First-principles data

We ran SOGGA on Hf2SnPbO8 [C2] (remark: doubtful: it includes the strain energy of another functional's geometry) and found that its ΔE_mix vs. C2/c HfSnO4 and C2/c HfPbO4 is 6.617 meV atom⁻¹.